Calculated properties

rev-vdW-DF2 on r2SCAN+rVV10 geometries run on amorphous SiO2 (OH/Si = 1/6, modeled as Si36O75H6), reaction Si-OH + H2S → Si-SH + H2O of one molecule with one Si-OH bond, for a single site chosen for its low-energy transition state, bond length 1.61 Å, the Si under attack bound to 4 O and the departing O to 1 H and 1 Si at 119° to that bond (remark: the same calculation in r2SCAN+rVV10 missed its lab check on reaction energies; the glass is a bond-switching model) finished: ΔEr (free gas + empty glass → reacted glass + free gaseous byproduct, < 0 if favorable) = 0.57 eV